Calculated properties

| Formula | Space group | Case | Method | Remark | Result |
|---|---|---|---|---|---|
| Y2Ag7O2Br7Cl2 | I4/mmm, #139 | - | DFT-r2SCAN | - | Young's modulus 37 GPa |
| CdZnS2 | I-42d | - | G0W0@r2SCAN (with r2SCAN's spin-orbit coupling added) | - | calculated least direct gap by G0W0 with spin-orbit coupling 2.91 eV; calculated excess of the least direct gap over the band gap by G0W0 with spin-orbit coupling 0.00 eV |
| BaLaNbVO6 | P-42_1m, #113 | - | DFT-r2SCAN | - | width of the hyperbolic range of photon energy 0.41 eV; chroma C* 18; lightness L* 39; redness a* 18; yellowness b* -1; least plasma energy over polarisations 0.05 eV |
| AlCrO3 | R3c, #161 | temperature: 600, mass of: Al, mass: 52.0 | Boltzmann equation in r2SCAN+U, with Al's mass set to 52 | without scattering by spins | mean lattice thermal conductivity at 600 K by the Boltzmann equation in r2SCAN+U, with one element's mass changed 12.74 W/(m K); lattice thermal conductivity in its best direction at 600 K by the Boltzmann equation in r2SCAN+U, with one element's mass changed 13.53 W/(m K); lattice thermal conductivity in its worst direction at 600 K by the Boltzmann equation in r2SCAN+U, with one element's mass changed 12.35 W/(m K); ratio of the best direction's lattice thermal conductivity to the worst's at 600 K by the Boltzmann equation in r2SCAN+U, with one element's mass changed 1.10; mean lattice thermal conductivity with one isotope of each element at 600 K by the Boltzmann equation in r2SCAN+U, with one element's mass changed 12.76 W/(m K); lattice thermal conductivity along a at 600 K by the Boltzmann equation in r2SCAN+U, with one element's mass changed 12.35 W/(m K) |
| Li2Zr2N3 | R-3m | - | DFT-r2SCAN | - | energy of formation -1.5 eV per atom |
| MnRhSn | P63/mmc | (0001) surface | DFT-r2SCAN | - | work function 3.9 eV |
| BiFeO3 | Cm, #8 | - | r2SCAN+U | - | energy of formation -1.5 eV per atom |
| Cu2O | C2/m, #12 | - | r2SCAN+U | - | net moment 0.0 μB per atom |
| CaMg2P2 | Pnma | - | DFT-r2SCAN | - | energy of formation -1.0 eV per atom |
| PbAl2Te4 | Pccn, #56 | temperature: 300 | Boltzmann equation in r2SCAN+rVV10 | - | mean lattice thermal conductivity at 300 K by the Boltzmann equation in r2SCAN 0.36 W/(m K); lattice thermal conductivity in its worst direction at 300 K by the Boltzmann equation in r2SCAN 0.20 W/(m K); ratio of the best direction's lattice thermal conductivity to the worst's at 300 K by the Boltzmann equation in r2SCAN 2.85; mean width of the phonons, as a share of their frequency, at 300 K by the Boltzmann equation in r2SCAN 5.22 %; share of the lattice thermal conductivity that is tunnelling between modes at 300 K by the Boltzmann equation in r2SCAN 35.10 % |
| Na3Mg6Al(PO4)6 | R-3c | - | DFT-r2SCAN | - | bulk modulus 112 GPa |
| wolframite-type FeVO4 | P2/c | (111) surface | r2SCAN+U | - | surface energy 0.8 J/m² |
| Ni2GaGe | Pmm2, #25 | - | DFT-r2SCAN | - | density 7.80 g/cm³; energy above competing phases -7 meV/atom; cohesive energy 4.33 eV/atom; states at Fermi level 0.50 per eV per atom |
| Sr3BP3 | P63/m | - | DFT-HSE06 | - | calculated band gap 1.9 eV |
| NaCa2 | P-3m1, #164 | - | DFT-r2SCAN | - | root-mean-square Fermi velocity 4.92 10⁵ m/s; plasma frequency along a 2.71 eV; plasma frequency along b 2.71 eV; plasma frequency along c 4.22 eV |
| CuMg5O6 | C2/m | - | Boltzmann equation in the hybrid HSE06 | without scattering by spins | ratio of the best direction's lattice thermal conductivity to the worst's at 300 K by the Boltzmann equation in HSE06 1.21; lattice thermal conductivity in its worst direction at 300 K by the Boltzmann equation in HSE06 12.13 W/(m K); mean lattice thermal conductivity in HSE06 at 300 K 13.79 W/(m K) |